Computed values

extra O atom at an interstitial site near the amorphous HfO2/amorphous In3GaZn2O8 interface, distance to interface 1 = 5.9 Å, in a-HfO2, local coordination 2 Hf + 1 O at q = +2, 3 Hf at q = -2 | HISS (remark: one site in one model; one charge is only metastable; the same calculation in HSE06 missed its lab check) | transition level above valence band of amorphous In3GaZn2O8 (+1/0): -1.27 eV
an O vacancy with added NH near the interface of amorphous Al2O3 on amorphous In3GaZn2O8, 0.4 Å into the amorphous In3GaZn2O8 from interface 1 | DFT-r2SCAN (remark: one site in one model; the glass itself may hold the carrier; includes a wider rearrangement of the stack; the same calculation in HSE06 missed its lab check) | transition level above valence band of amorphous In3GaZn2O8 (+3/0): 0.65 eV